Computed values

We ran GGA-PBEsol on ScMnH5 (C2/c, monoclinic) and found that its average H-site bond length (2 nearest neighbors) is 1.735 Å.